Formula & Symmetry & System & Functional & Remark & Defect relaxation volume [Å³] & Strain derivative of the formation energy under tensile biaxial strain in the (111) plane [meV/%] & Slope of defect formation energy vs. axial tensile strain, uniaxial stress in the [100] direction [meV/%] \\
\hline
Cu & Fm-3m & Cr on Cu's site & r²SCAN & the same calculation in PBEsol missed its lab check & 4.0 & -52 & -7 \\